{"compound": "copper at the Σ5 (001) twist grain boundary in face-centered cubic aluminum", "system": "areal solute density 1/0.80 nm⁻²", "method": "DFT (r2SCAN)", "remark": "not checked against measurements", "E_seg^FS (substitutional site in bulk Al → most stable site on either fracture surface, negative = bound) [eV]": 0.02}